Simulation summary

Compound; Case; Method; Remark; Base-10 logarithm of the reverse rate constant (s⁻¹) including zero-point energy at 125 °C; Base-10 logarithm of the reverse rate constant (s⁻¹) including zero-point energy at 400 °C
Si dangling orbital (•Si≡Ge2O) in the near-interface region of HfO2/SiO2 on (001)-oriented Si0.75Ge0.25 strained to the Si lattice; 0.4 Å into the Si0.75Ge0.25 from interface 4, the lower (001) face of Si0.75Ge0.25 against SiO2, total charge 0, reaction: among the atoms of Si-H + HCl, a step that breaks Si-H, O-H and Hf-Cl and forms Si-Cl and H-H; HSE06 + transition-state theory with a kT/h prefactor; "one path at one site in one model; a more direct path may be much lower; the products have a lower arrangement; not checked against measurements"; -0.8; 5.0
an N dangling bond (backed by three Ga) near the interface of HfO2 on GaN(0001); 1.1 Å into the GaN from interface 2, the N face, (000-1), of GaN against HfO2, total charge 0, reaction: N• + H2 → N-H + H; r2SCAN + transition-state theory with a kT/h prefactor; "one path at one site in one model; the released atom ends up bonded, not free; not checked against measurements"; 2.0; 6.7
an O vacancy near the interface of SiO2 on relaxed Si0.25Ge0.75(001); 0.1 Å into the Si0.25Ge0.75 from interface 1, total charge 0, reaction: Si-Si + H2 → Si-H + H-Si; RPBE + transition-state theory with a kT/h prefactor; "one path at one site in one model; not checked against measurements"; -5.1; 2.5
Ge dangling bond back-bonded to two Ge and one O near the GeO2/Ge(001) interface; 0.9 Å into the Ge from interface 1, total charge 0, reaction: Ge-H + H′2 → Ge-H′ + HH′; RPBE + transition-state theory with a kT/h prefactor; "one path at one site in one model; an end point may not be fully relaxed; more than one step, with one saddle converged; the path dips below its end; not checked against measurements"; -18.7; -5.6
a regular In-O bond near the interface of amorphous Al2O3 on amorphous InGaZnO4; 3.3 Å into the amorphous InGaZnO4 from interface 2, total charge 0, reaction: In-O + HF → In-F + H-O; RPBE + transition-state theory with a kT/h prefactor; "one path at one site in one model; more than one step, with one saddle converged; not checked against measurements"; 2.9; 7.2
N dangling bond (backed by two Si) near the interface of Si3N4 on the polar faces of Al0.25Ga0.75N; 3.3 Å into the amorphous Si3N4 from interface 2, the N face, (000-1), of Al0.25Ga0.75N against Si3N4, total charge 0, reaction: N• + H2 → N-H + H; r2SCAN+rVV10 + transition-state theory with a kT/h prefactor; "one path at one site in one model; the released atom ends up bonded, not free; more than one step, with one saddle converged; not checked against measurements"; -5.5; 2.2
(Si2Ga)≡N• dangling bond near the Si3N4/polar GaN interfaces; 1.5 Å into the amorphous Si3N4 from interface 1, the Ga face, (0001), of GaN against Si3N4, total charge 0, reaction: N• + H2 → N-H + H; RPBE + transition-state theory with a kT/h prefactor; "one path at one site in one model; the released atom ends up bonded, not free; not checked against measurements"; -7.2; 1.2
host-network oxygen near the interface of a-In3GaZn2O8 covered by a-Al2O3; 0.4 Å into the amorphous Al2O3 from interface 1, total charge +1, reaction: O-H → H on another O, sought towards the channel's middle; HSE06 + transition-state theory with a kT/h prefactor; "one path at one site in one model; may include a change elsewhere in the stack; not checked against measurements"; 1.4; 6.3
dangling bond of N3≡Ga• type near the GaN(0001)/Al2SiO5 interface; 0.9 Å into the GaN from interface 1, the Ga face, (0001), of GaN against Al2SiO5, total charge 0, reaction: Ga• + HF → Ga-F + H; HISS + transition-state theory with a kT/h prefactor; "one path at one site in one model; not checked against measurements"; 4.0; 7.9
near-interface oxygen vacancy in a-HfO2/a-SiO2; 0.8 Å into the amorphous SiO2 from interface 1, total charge +2, reaction: H in the O vacancy + H on a nearby anion → the vacancy + H2; r2SCAN + transition-state theory with a kT/h prefactor; "one path at one site in one model; an end point may not be fully relaxed; may include a change elsewhere in the stack; more than one step, with one saddle converged; the products have a lower arrangement; not checked against measurements"; -1.6; 4.6
defect-free O site near the amorphous Al2O3/bixbyite In2O3(001) heterointerface; 3.1 Å into the amorphous Al2O3 from interface 2, total charge +1, reaction: O-H → H on another O, sought towards the channel's middle; HSE06 + transition-state theory with a kT/h prefactor; "one path at one site in one model; may include a change elsewhere in the stack; the products have a lower arrangement; not checked against measurements"; 6.3; 9.2
Si dangling bond with mixed back-bonding (two C, one N) near nitrided-SiO2-covered 4H-SiC(11-20); 0.6 Å into the 4H-SiC from interface 1, total charge 0, reaction: Si-F + H2O → Si-OH + HF; RPBE + transition-state theory with a kT/h prefactor; "one path at one site in one model; an end point may not be fully relaxed; not checked against measurements"; 9.5; 11.1